DFT results

PET-OMAD-S (machine-learned potential) gives Cd substituting for Ag (13-fold site) in Pd2Ag7 [P-62m] (1 in 21) a substitutional energy of -0.61 eV. SCAN+rVV10 gives Sc substituting for In in In2GeSiO7 [Cm] (1 in 6) (remark: doubtful: it includes the strain energy of another functional's geometry) a substitutional energy of -5.24 eV.